First-principles data

According to LAK on r²SCAN geometries, Si3Ge (P-4m2) with Bi on 2.08% of the Ge sites (2.5×10²⁰ cm⁻³) (ordered alloy, periodic array of neutral dopants, at the undoped r2SCAN lattice, no spin-orbit coupling) (remark: not checked against measurements) has a free-electron density normalized to the dopant density (n/N_dop) of 1.

According to LAK on r²SCAN geometries, Si3Ge (P-4m2) with 12.5% of the Ge atoms replaced by P (1.5×10²¹ cm⁻³) (ordered alloy supercell, periodic charge-neutral doping, pristine r2SCAN lattice constants, SOC not included) (remark: not checked against measurements) has a free-electron density normalized to the dopant density (n/N_dop) of 1.

According to r2SCAN, bulk GaAs (F-43m) in which 3.7% of the gallium sites are occupied by silicon (impurity density 8.1×10²⁰ cm⁻³) (neutral dopants in a periodic supercell, undoped r2SCAN lattice parameters, without SOC) (remark: not checked against measurements) has a free-electron density normalized to the dopant density (n/N_dop) of 1.

According to LAK on r²SCAN geometries, GaN (space group P6_3mc) doped with 6.1×10²⁰ cm⁻³ of Si replacing 1.39% of the Ga atoms (neutral dopants in a periodic supercell, undoped r2SCAN lattice parameters, without SOC) (remark: not checked against measurements) has a free-electron density normalized to the dopant density (n/N_dop) of 1.